Computed values

anatase TiO2(101) fluorinated to 5.2 terminal and 5.2 bridging F per nm², surface Ti atom (bonded to 2 F and 4 O, and to O of the adsorbate; 1.5 Å below the adsorbate-free surface's top heavy atom) beside intact adsorbed HCOOH, surface coverage 0.86 nm⁻² by HSE06 ΔSCF on r2SCAN+rVV10 geometries (remark: its lab check passed, but had no case like this; its calibration, in a metal, may not carry over; functionals disagree widely; less sure for a transition metal in a compound) => Ti 2p3/2 binding energy (referenced to the vacuum level of the adsorbate-free surface, calibrated to one measured line) 466.34 eV
orthorhombic-phase Hf0.5Zr0.5O2 with TiN(111) top and bottom electrodes, Ti atom (bonded to 3 N at 2.04 to 2.10 Å and 2 O at 2.12 to 2.19 Å; 3.8 Å from the defect's centre; in the electrode's outer plane that the polarization points towards) at Cl on O's site (1.6 Å into the orthorhombic Hf0.5Zr0.5O2 from the electrode's outer plane that the polarization points towards) in a stack by LAK ΔSCF on r2SCAN geometries (remark: atoms' shifts narrowly missed their lab check; one small model of the interface; includes a wider rearrangement of the stack; atoms move off their sites; the stack's own moments are left out) => Ti 2p3/2 XPS peak position in binding energy (E_F = 0, calibrated to one measured peak) 454.71 eV, Ti 2p BE shift vs. the mean BE inside the defect-free electrode -0.27 eV